Relaxed structures from a DFT study of Al on Si's site next to Si on C's site in SiC (P63mc)

They can include metastable forms and reference structures, such as a clean host or a free molecule. Learned potentials proposed many of the starting structures, and made any amorphous part.

A periodic cell (AlC199Si200, charge +1), relaxed in r2SCAN:
400
Lattice="15.3893 0 0 -7.6947 13.3275 0 0 0 20.1545" pbc="T T T"
Si 0.001 0 -0.001
Si 3.078 0 -0.002
Si 6.154 0 -0.001
Si 9.234 0 -0.001
Si 12.311 0 -0.001
Si -1.54 2.666 0
Si 1.54 2.665 -0.001
Si 4.615 2.665 -0.001
Si 7.695 2.666 0
Si 10.772 2.666 0
Si -3.078 5.331 0
Si 0 5.332 -0.001
Si 3.078 5.332 -0.001
Si 6.156 5.332 -0.001
Si 9.234 5.331 0
Si -4.617 7.996 0
Si -1.539 7.996 -0.001
Si 1.539 7.997 0
Si 4.616 7.997 0
Si 7.694 7.996 -0.001
Si -6.156 10.664 -0.001
Si -3.078 10.664 -0.001
Si 0.001 10.662 -0.001
Si 3.078 10.662 0
Si 6.154 10.662 -0.001
C 0.002 0 1.892
C 3.078 0 1.893
C 6.153 0 1.892
C 9.233 0 1.888
C 12.311 0 1.888
C -1.539 2.666 1.889
C 1.54 2.664 1.892
C 4.615 2.664 1.892
C 7.695 2.666 1.889
C 10.772 2.666 1.889
C -3.078 5.331 1.889
C 0 5.331 1.888
C 3.078 5.332 1.888
C 6.156 5.331 1.888
C 9.233 5.331 1.889
C -4.617 7.997 1.889
C -1.539 7.997 1.888
C 1.539 7.997 1.888
C 4.616 7.997 1.888
C 7.695 7.997 1.888
C -6.155 10.664 1.892
C -3.079 10.664 1.892
C 0 10.662 1.888
C 3.078 10.662 1.888
C 6.155 10.662 1.888
Si -0.002 1.778 2.517
Si 3.078 1.774 2.523
Si 6.157 1.778 2.517
Si 9.234 1.777 2.517
Si 12.31 1.777 2.517
Si -1.54 4.443 2.517
Si 1.539 4.445 2.515
Si 4.616 4.445 2.515
Si 7.695 4.443 2.517
Si 10.772 4.443 2.518
Si -3.078 7.108 2.517
Si 0 7.109 2.516
Si 3.078 7.109 2.517
Si 6.155 7.109 2.516
Si 9.233 7.108 2.517
Si -4.617 9.772 2.517
Si -1.537 9.773 2.515
Si 1.539 9.773 2.517
Si 4.616 9.773 2.517
Si 7.693 9.773 2.515
Si -6.154 12.441 2.523
Si -3.081 12.441 2.523
Si 0.001 12.438 2.515
Si 3.078 12.438 2.516
Si 6.154 12.438 2.515
C -0.002 1.778 4.414
C 3.078 1.773 4.433
C 6.157 1.778 4.414
C 9.234 1.777 4.413
C 12.311 1.777 4.413
C -1.539 4.443 4.413
C 1.539 4.446 4.411
C 4.616 4.446 4.411
C 7.694 4.443 4.413
C 10.772 4.443 4.413
C -3.078 7.108 4.413
C 0.001 7.109 4.411
C 3.078 7.109 4.413
C 6.154 7.109 4.411
C 9.233 7.108 4.413
C -4.617 9.772 4.414
C -1.536 9.772 4.411
C 1.539 9.773 4.413
C 4.616 9.773 4.413
C 7.691 9.772 4.411
C -6.153 12.441 4.433
C -3.082 12.441 4.433
C 0.002 12.437 4.411
C 3.078 12.438 4.411
C 6.153 12.437 4.411
Si 6.166 0 5.027
Si 9.237 0 5.033
Si 12.308 0 5.033
Si 15.379 0 5.027
Si 1.533 2.674 5.027
Si 4.622 2.674 5.027
Si 7.698 2.668 5.035
Si 10.772 2.666 5.035
Si 13.847 2.668 5.035
Si -3.079 5.331 5.035
Si -0.002 5.334 5.033
Si 3.078 5.335 5.035
Si 6.157 5.334 5.033
Si 9.234 5.331 5.035
Si -1.537 7.994 5.033
Si 1.539 7.997 5.036
Si 4.616 7.997 5.036
Si 7.692 7.994 5.033
Si 10.772 7.993 5.035
Si -3.073 10.653 5.027
Si 0.003 10.661 5.034
Si 3.078 10.662 5.036
Si 6.153 10.661 5.034
Si 9.228 10.653 5.027
Si 3.078 0 5.061
C 1.531 2.687 6.918
C 4.624 2.687 6.918
C 7.698 2.668 6.925
C 10.772 2.666 6.924
C 13.847 2.668 6.925
C -3.078 5.331 6.924
C -0.001 5.337 6.922
C 3.078 5.334 6.925
C 6.156 5.337 6.922
C 9.233 5.331 6.924
C -1.534 7.993 6.922
C 1.54 7.997 6.925
C 4.615 7.997 6.925
C 7.69 7.993 6.922
C 10.772 7.993 6.925
C -3.064 10.645 6.918
C 9.219 10.645 6.918
C 0.002 10.661 6.925
C 3.078 10.661 6.925
C 6.153 10.661 6.925
C -1.517 13.324 6.918
C 1.544 13.325 6.922
C 4.611 13.325 6.922
C 7.672 13.324 6.918
C 3.078 0 7.03
Si 1.455 0.937 7.529
Si 4.7 0.937 7.529
Si -4.617 11.454 7.529
Si 7.717 0.893 7.558
Si 10.772 0.89 7.554
Si 13.828 0.893 7.558
Si -0.015 3.571 7.558
Si 3.078 3.565 7.558
Si 6.17 3.571 7.558
Si 9.237 3.556 7.556
Si 12.307 3.556 7.556
Si -1.54 6.219 7.554
Si 1.538 6.223 7.557
Si 4.618 6.223 7.557
Si 7.695 6.219 7.554
Si 10.772 6.215 7.556
Si -3.071 8.864 7.558
Si 0.002 8.883 7.557
Si 3.078 8.885 7.557
Si 6.153 8.883 7.557
Si 9.226 8.864 7.558
Si -1.53 11.545 7.558
Si 1.542 11.55 7.557
Si 7.685 11.545 7.558
Si 4.613 11.55 7.557
Al 3.078 0 9.296
C 7.724 0.891 9.45
C 10.772 0.891 9.448
C 13.82 0.891 9.45
C 1.42 0.957 9.444
C 4.736 0.957 9.444
C -0.017 3.579 9.45
C 6.172 3.579 9.45
C -1.542 6.218 9.448
C 7.697 6.218 9.448
C -3.066 8.858 9.45
C 9.221 8.858 9.45
C -4.617 11.413 9.444
C 3.078 3.557 9.454
C 9.237 3.556 9.451
C 12.307 3.557 9.451
C 1.537 6.222 9.453
C 4.618 6.222 9.453
C 10.772 6.215 9.451
C 0.001 8.883 9.453
C 3.078 8.885 9.454
C 6.154 8.883 9.453
C -1.537 11.549 9.454
C 7.692 11.549 9.454
C 1.541 11.551 9.453
C 4.614 11.551 9.453
Si 6.201 0.001 10.077
Si 9.249 0.001 10.076
Si 12.296 0.001 10.076
Si 15.344 0.001 10.076
Si 1.515 2.705 10.076
Si 4.64 2.705 10.077
Si 7.703 2.671 10.075
Si 10.772 2.667 10.075
Si 13.841 2.671 10.075
Si -0.008 5.345 10.076
Si 3.078 5.341 10.078
Si 6.164 5.345 10.076
Si 9.234 5.331 10.075
Si 12.31 5.331 10.075
Si -1.532 7.983 10.076
Si 1.54 7.998 10.078
Si 4.615 7.998 10.078
Si 7.687 7.983 10.076
Si 10.772 7.987 10.075
Si -3.056 10.622 10.076
Si 9.211 10.622 10.076
Si 0.008 10.658 10.078
Si 3.078 10.66 10.078
Si 6.147 10.658 10.078
Si 3.078 0 11.769
C 6.25 0.002 11.964
C 9.26 0.002 11.965
C 12.285 0.002 11.965
C 15.295 0.002 11.964
C 1.489 2.746 11.964
C 4.666 2.746 11.964
C 7.702 2.67 11.965
C 10.772 2.669 11.964
C 13.842 2.67 11.965
C 3.078 5.344 11.969
C 9.236 5.33 11.964
C 12.309 5.33 11.964
C -0.015 5.353 11.965
C 6.17 5.353 11.965
C -1.528 7.973 11.965
C 1.539 7.997 11.968
C 4.616 7.997 11.968
C 7.683 7.973 11.965
C 10.772 7.987 11.965
C -3.033 10.579 11.964
C 9.188 10.579 11.964
C 0.011 10.656 11.969
C 3.078 10.661 11.968
C 6.144 10.656 11.969
Si -0.016 1.786 12.602
Si 6.171 1.786 12.602
Si 9.24 1.778 12.597
Si 12.304 1.778 12.597
Si 3.078 2.027 12.611
Si -1.544 4.448 12.597
Si 7.699 4.448 12.597
Si 10.772 4.443 12.596
Si 1.513 4.494 12.601
Si 4.642 4.494 12.601
Si -3.076 7.101 12.597
Si 0.001 7.109 12.601
Si 3.078 7.117 12.599
Si 6.154 7.109 12.601
Si 9.231 7.101 12.597
Si -1.508 9.726 12.601
Si 7.663 9.726 12.601
Si -4.617 9.755 12.602
Si 1.546 9.769 12.599
Si 4.609 9.769 12.6
Si -6.372 12.314 12.611
Si -2.862 12.314 12.611
Si 0.057 12.436 12.601
Si 3.078 12.438 12.601
Si 6.098 12.436 12.601
C -0.002 1.778 14.495
C 3.078 1.799 14.495
C 6.157 1.778 14.495
C 9.235 1.777 14.493
C 12.31 1.777 14.493
C -1.54 4.444 14.493
C 7.695 4.444 14.493
C 10.772 4.443 14.492
C 1.535 4.454 14.495
C 4.62 4.454 14.495
C -3.077 7.107 14.493
C 0.001 7.109 14.497
C 3.078 7.111 14.495
C 6.154 7.109 14.497
C 9.232 7.107 14.493
C -4.617 9.772 14.495
C -1.531 9.765 14.495
C 1.541 9.772 14.495
C 4.614 9.772 14.495
C 7.687 9.765 14.495
C -6.175 12.428 14.495
C -3.059 12.428 14.495
C 0.011 12.437 14.495
C 3.078 12.438 14.497
C 6.144 12.437 14.495
Si 3.078 0 15.08
Si 6.173 0.003 15.122
Si 9.239 0.001 15.122
Si 12.305 0.001 15.122
Si 15.371 0.003 15.122
Si 1.527 2.679 15.122
Si 4.628 2.679 15.122
Si 7.699 2.668 15.118
Si 10.772 2.667 15.117
Si 13.845 2.668 15.118
Si -0.004 5.336 15.122
Si 3.078 5.338 15.12
Si 6.159 5.336 15.122
Si 9.234 5.331 15.117
Si 12.31 5.331 15.117
Si -1.537 7.991 15.122
Si 1.539 7.997 15.12
Si 4.616 7.997 15.12
Si 7.692 7.991 15.122
Si 10.772 7.991 15.118
Si -3.072 10.645 15.122
Si 9.227 10.645 15.122
Si 0.006 10.659 15.12
Si 3.078 10.661 15.12
Si 6.15 10.659 15.12
C 3.078 0 16.98
C 6.157 0 17.006
C 9.234 0.001 17.009
C 12.31 0.001 17.009
C 15.387 0 17.006
C -1.54 2.666 17.006
C 1.538 2.668 17.006
C 4.617 2.668 17.006
C 7.695 2.666 17.006
C 10.772 2.666 17.006
C -3.078 5.331 17.006
C -0.002 5.332 17.009
C 3.078 5.332 17.007
C 6.157 5.332 17.009
C 9.234 5.331 17.006
C -4.617 7.996 17.006
C -1.539 7.995 17.009
C 1.539 7.997 17.008
C 4.616 7.997 17.008
C 7.695 7.995 17.009
C -3.077 10.661 17.006
C 0.001 10.662 17.007
C 3.078 10.662 17.008
C 6.154 10.662 17.007
C 9.232 10.661 17.006
Si 1.54 0.888 17.629
Si 4.615 0.888 17.629
Si 7.697 0.89 17.639
Si 10.772 0.89 17.639
Si 13.848 0.89 17.639
Si -0.003 3.556 17.639
Si 3.078 3.557 17.637
Si 6.158 3.556 17.639
Si 9.234 3.555 17.637
Si 12.31 3.555 17.637
Si -1.541 6.219 17.639
Si 1.538 6.221 17.638
Si 4.617 6.221 17.638
Si 7.696 6.219 17.639
Si 10.772 6.219 17.637
Si -3.078 8.882 17.639
Si 0 8.884 17.638
Si 3.078 8.885 17.638
Si 6.155 8.884 17.638
Si 9.233 8.882 17.639
Si -1.537 11.549 17.637
Si 7.692 11.549 17.637
Si -4.617 11.552 17.629
Si 1.54 11.551 17.638
Si 4.615 11.551 17.638
C 1.54 0.888 19.527
C 4.615 0.888 19.527
C 7.693 0.888 19.533
C 10.772 0.889 19.533
C 13.851 0.888 19.533
C 0 3.553 19.533
C 3.078 3.554 19.532
C 6.155 3.553 19.533
C 9.233 3.554 19.532
C 12.311 3.554 19.532
C -1.54 6.219 19.533
C 1.538 6.22 19.532
C 4.617 6.22 19.532
C 7.695 6.219 19.533
C 10.772 6.22 19.532
C -3.078 8.886 19.533
C 0 8.885 19.532
C 3.078 8.885 19.532
C 6.155 8.885 19.532
C 9.234 8.886 19.533
C -4.617 11.553 19.527
C -1.539 11.551 19.532
C 1.539 11.551 19.532
C 4.616 11.551 19.532
C 7.694 11.551 19.532

A periodic cell (AlC199Si200, net moment 1 μB), relaxed in r2SCAN:
400
Lattice="15.3893 0 0 -7.6947 13.3275 0 0 0 20.1545" pbc="T T T"
Si 0 0 0
Si 3.077 0 0
Si 6.155 0 0
Si 9.234 0.001 0
Si 12.31 0.001 0
Si -1.541 2.667 0.002
Si 1.539 2.666 0
Si 4.616 2.666 0
Si 7.696 2.667 0.002
Si 10.772 2.666 0.001
Si -3.079 5.331 0.001
Si -0.001 5.332 0
Si 3.077 5.333 -0.001
Si 6.156 5.332 0
Si 9.234 5.331 0.001
Si -4.617 7.995 0.002
Si -1.539 7.996 0
Si 1.538 7.997 -0.001
Si 4.616 7.997 -0.001
Si 7.694 7.996 0
Si -6.156 10.663 0
Si -3.078 10.663 0
Si 0.001 10.662 -0.001
Si 3.077 10.662 -0.001
Si 6.154 10.662 -0.001
C 0 0 1.89
C 3.077 0 1.889
C 6.154 0 1.89
C 9.234 0.001 1.888
C 12.31 0.001 1.888
C -1.54 2.666 1.889
C 1.539 2.665 1.89
C 4.616 2.665 1.89
C 7.695 2.666 1.889
C 10.772 2.666 1.889
C -3.079 5.331 1.889
C -0.001 5.332 1.888
C 3.077 5.333 1.886
C 6.156 5.332 1.888
C 9.233 5.331 1.889
C -4.617 7.996 1.889
C -1.539 7.996 1.888
C 1.539 7.997 1.888
C 4.616 7.997 1.888
C 7.694 7.996 1.888
C -6.156 10.663 1.89
C -3.078 10.663 1.89
C 0.001 10.662 1.886
C 3.077 10.662 1.888
C 6.154 10.662 1.886
Si -0.002 1.778 2.517
Si 3.077 1.775 2.521
Si 6.156 1.778 2.517
Si 9.234 1.777 2.519
Si 12.31 1.777 2.519
Si -1.54 4.443 2.519
Si 1.539 4.445 2.515
Si 4.616 4.445 2.515
Si 7.694 4.443 2.519
Si 10.772 4.443 2.519
Si -3.078 7.108 2.519
Si 0 7.109 2.518
Si 3.077 7.109 2.518
Si 6.154 7.109 2.518
Si 9.233 7.108 2.519
Si -4.617 9.772 2.517
Si -1.537 9.773 2.515
Si 1.539 9.774 2.518
Si 4.616 9.774 2.518
Si 7.692 9.773 2.515
Si -6.154 12.44 2.521
Si -3.08 12.44 2.521
Si 0.001 12.438 2.515
Si 3.077 12.439 2.518
Si 6.153 12.438 2.515
C -0.002 1.778 4.411
C 3.077 1.775 4.421
C 6.156 1.778 4.411
C 9.233 1.777 4.413
C 12.31 1.777 4.413
C -1.539 4.443 4.413
C 1.539 4.448 4.407
C 4.616 4.448 4.407
C 7.694 4.443 4.413
C 10.772 4.443 4.414
C -3.078 7.108 4.413
C 0.001 7.109 4.411
C 3.077 7.11 4.413
C 6.154 7.109 4.411
C 9.232 7.108 4.413
C -4.617 9.772 4.411
C -1.535 9.772 4.407
C 1.54 9.773 4.413
C 4.615 9.773 4.413
C 7.69 9.772 4.407
C -6.154 12.441 4.421
C -3.08 12.441 4.421
C 0.003 12.437 4.407
C 3.077 12.438 4.411
C 6.151 12.437 4.407
Si 9.235 -0.001 5.034
Si 12.309 -0.001 5.034
Si -1.54 2.666 5.036
Si 1.536 2.674 5.027
Si 4.618 2.674 5.027
Si 7.695 2.666 5.036
Si 10.772 2.666 5.037
Si -3.078 5.331 5.037
Si 0 5.334 5.034
Si 3.077 5.334 5.035
Si 6.155 5.334 5.034
Si 9.233 5.331 5.037
Si -4.617 7.996 5.036
Si -1.538 7.996 5.034
Si 1.539 7.997 5.037
Si 4.616 7.997 5.037
Si 7.692 7.996 5.034
Si -3.073 10.657 5.027
Si 0.002 10.661 5.035
Si 3.077 10.662 5.037
Si 6.153 10.661 5.035
Si 9.227 10.657 5.027
Si -1.532 13.326 5.027
Si 7.686 13.326 5.027
Si 3.077 0 5.056
C -1.541 2.667 6.925
C 1.534 2.685 6.908
C 4.621 2.685 6.908
C 7.696 2.667 6.925
C 10.772 2.666 6.925
C -3.079 5.331 6.925
C -0.001 5.336 6.922
C 3.077 5.334 6.924
C 6.156 5.336 6.922
C 9.233 5.331 6.925
C -4.617 7.995 6.925
C -1.536 7.994 6.922
C 1.539 7.997 6.925
C 4.615 7.997 6.925
C 7.69 7.994 6.922
C -3.064 10.649 6.908
C 9.219 10.649 6.908
C 0.002 10.661 6.924
C 3.077 10.661 6.925
C 6.153 10.661 6.924
C -1.521 13.322 6.908
C 1.543 13.326 6.922
C 4.612 13.326 6.922
C 7.675 13.322 6.908
C 3.077 0 6.983
Si 1.479 0.923 7.53
Si 4.676 0.923 7.53
Si -4.617 11.482 7.53
Si 7.707 0.889 7.556
Si 10.772 0.889 7.554
Si 13.837 0.889 7.556
Si -0.007 3.565 7.556
Si 3.077 3.559 7.552
Si 6.162 3.565 7.556
Si 9.234 3.555 7.557
Si 12.309 3.555 7.557
Si -1.539 6.22 7.554
Si 1.538 6.222 7.556
Si 4.617 6.222 7.556
Si 7.694 6.22 7.554
Si 10.772 6.218 7.557
Si -3.073 8.874 7.556
Si 0.001 8.884 7.556
Si 3.077 8.885 7.557
Si 6.154 8.884 7.556
Si 9.227 8.874 7.556
Si -1.536 11.549 7.552
Si 7.69 11.549 7.552
Si 1.54 11.55 7.556
Si 4.615 11.55 7.556
C 10.772 0.891 9.448
C 1.409 0.964 9.398
C 4.745 0.963 9.398
C 6.17 3.579 9.45
C -1.541 6.219 9.448
C 7.696 6.219 9.448
C 9.219 8.86 9.45
C -4.617 11.402 9.398
Al 3.077 0 9.523
C 7.723 0.89 9.45
C 13.821 0.89 9.45
C -0.016 3.579 9.45
C 3.077 3.556 9.45
C 9.236 3.556 9.451
C 12.308 3.556 9.451
C 1.538 6.222 9.453
C 4.617 6.222 9.453
C 10.772 6.216 9.451
C -3.065 8.86 9.45
C 0.001 8.884 9.453
C 3.077 8.885 9.453
C 6.153 8.884 9.453
C -1.538 11.55 9.45
C 1.541 11.55 9.453
C 4.614 11.55 9.453
C 7.693 11.55 9.45
Si 6.184 0.007 10.067
Si 9.246 0.001 10.075
Si 12.298 0.001 10.075
Si 15.36 0.007 10.067
Si 1.518 2.688 10.067
Si 4.637 2.688 10.067
Si 7.699 2.669 10.073
Si 10.772 2.667 10.074
Si 13.845 2.669 10.073
Si -3.079 5.331 10.074
Si -0.008 5.342 10.075
Si 3.077 5.334 10.076
Si 6.162 5.342 10.075
Si 9.234 5.331 10.074
Si -1.534 7.985 10.075
Si 1.54 7.998 10.077
Si 4.615 7.998 10.077
Si 7.689 7.985 10.075
Si 10.772 7.991 10.073
Si -3.07 10.634 10.067
Si 9.225 10.634 10.067
Si 0.002 10.661 10.076
Si 3.077 10.661 10.077
Si 6.153 10.661 10.076
Si 3.077 0 11.875
C 6.243 0.002 11.964
C 9.259 0.002 11.965
C 12.285 0.002 11.965
C 15.301 0.002 11.964
C 1.493 2.741 11.964
C 4.662 2.741 11.964
C 7.7 2.669 11.966
C 10.772 2.668 11.964
C 13.844 2.67 11.966
C 3.077 5.343 11.968
C 9.235 5.33 11.964
C 12.309 5.33 11.964
C -0.015 5.353 11.965
C 6.169 5.353 11.965
C -1.528 7.974 11.965
C 1.539 7.997 11.968
C 4.615 7.997 11.968
C 7.683 7.974 11.965
C 10.772 7.99 11.966
C -3.036 10.585 11.964
C 9.191 10.585 11.964
C 0.009 10.657 11.968
C 3.077 10.661 11.968
C 6.145 10.657 11.968
Si -0.01 1.783 12.602
Si 6.165 1.783 12.602
Si 9.238 1.778 12.595
Si 12.306 1.778 12.595
Si 3.077 2.024 12.644
Si -1.543 4.447 12.595
Si 7.698 4.447 12.595
Si 10.772 4.443 12.594
Si 1.513 4.487 12.597
Si 4.642 4.487 12.597
Si -3.077 7.103 12.595
Si 0 7.109 12.599
Si 3.077 7.115 12.597
Si 6.154 7.109 12.599
Si 9.231 7.103 12.595
Si -1.514 9.73 12.597
Si 7.669 9.73 12.597
Si -4.617 9.762 12.602
Si 1.544 9.771 12.597
Si 4.611 9.771 12.597
Si -6.37 12.316 12.644
Si -2.865 12.316 12.644
Si 0.051 12.439 12.597
Si 3.077 12.438 12.599
Si 6.104 12.439 12.597
C 0 1.777 14.499
C 3.077 1.814 14.526
C 6.155 1.777 14.499
C 9.234 1.777 14.493
C 12.31 1.777 14.493
C -1.54 4.444 14.493
C 7.694 4.444 14.493
C 10.772 4.443 14.492
C 1.534 4.454 14.496
C 4.621 4.454 14.496
C -3.078 7.108 14.493
C 0.001 7.109 14.496
C 3.077 7.111 14.494
C 6.154 7.109 14.496
C 9.232 7.108 14.493
C -4.617 9.775 14.499
C -1.532 9.765 14.496
C 1.541 9.772 14.494
C 4.614 9.772 14.494
C 7.687 9.765 14.496
C -6.188 12.421 14.526
C -3.046 12.421 14.526
C 0.011 12.438 14.496
C 3.077 12.438 14.496
C 6.144 12.438 14.496
Si 3.077 0 15.087
Si 6.174 0.001 15.132
Si 9.238 0.001 15.121
Si 12.306 0.001 15.121
Si 15.37 0.001 15.132
Si 1.528 2.681 15.132
Si 4.626 2.681 15.132
Si 7.696 2.667 15.117
Si 10.772 2.667 15.116
Si 13.848 2.667 15.117
Si -3.079 5.331 15.116
Si -0.004 5.335 15.121
Si 3.077 5.337 15.118
Si 6.158 5.335 15.121
Si 9.234 5.331 15.116
Si -1.538 7.992 15.121
Si 1.539 7.997 15.118
Si 4.616 7.997 15.118
Si 7.692 7.992 15.121
Si 10.772 7.994 15.117
Si -3.07 10.646 15.132
Si 9.225 10.646 15.132
Si 0.004 10.66 15.118
Si 3.077 10.662 15.118
Si 6.151 10.66 15.118
C 3.077 0 16.989
C 6.161 0.002 17.016
C 9.235 0.002 17.009
C 12.31 0.002 17.009
C 15.383 0.002 17.016
C -1.541 2.667 17.008
C 1.534 2.67 17.016
C 4.621 2.67 17.016
C 7.696 2.667 17.007
C 10.772 2.666 17.006
C -3.079 5.331 17.006
C -0.002 5.332 17.009
C 3.077 5.332 17.007
C 6.157 5.332 17.009
C 9.234 5.331 17.006
C -4.617 7.995 17.007
C -1.54 7.995 17.009
C 1.539 7.997 17.007
C 4.616 7.997 17.007
C 7.695 7.995 17.009
C -3.077 10.656 17.016
C 0 10.662 17.007
C 3.077 10.662 17.007
C 6.154 10.662 17.007
C 9.232 10.656 17.016
Si 1.539 0.889 17.634
Si 4.616 0.889 17.634
Si 7.698 0.891 17.642
Si 10.772 0.89 17.638
Si 13.846 0.891 17.642
Si -0.004 3.556 17.642
Si 3.077 3.557 17.64
Si 6.159 3.556 17.642
Si 9.234 3.555 17.637
Si 12.31 3.555 17.637
Si -1.541 6.219 17.638
Si 1.538 6.22 17.637
Si 4.617 6.22 17.637
Si 7.695 6.219 17.638
Si 10.772 6.219 17.637
Si -3.079 8.881 17.642
Si 0 8.885 17.637
Si 3.077 8.885 17.637
Si 6.155 8.885 17.637
Si 9.233 8.881 17.642
Si -1.537 11.55 17.64
Si 7.692 11.55 17.64
Si -4.617 11.551 17.634
Si 1.539 11.551 17.637
Si 4.615 11.551 17.637
C 1.539 0.888 19.53
C 4.615 0.888 19.53
C 7.695 0.89 19.535
C 10.772 0.89 19.532
C 13.849 0.89 19.535
C -0.002 3.555 19.535
C 3.077 3.555 19.533
C 6.157 3.555 19.535
C 9.234 3.555 19.532
C 12.31 3.555 19.532
C -1.54 6.219 19.532
C 1.538 6.22 19.532
C 4.617 6.22 19.532
C 7.695 6.219 19.532
C 10.772 6.219 19.532
C -3.079 8.884 19.535
C -0.001 8.885 19.532
C 3.077 8.885 19.531
C 6.155 8.885 19.532
C 9.233 8.884 19.535
C -4.617 11.552 19.53
C -1.539 11.55 19.533
C 1.539 11.551 19.532
C 4.616 11.551 19.532
C 7.693 11.55 19.533
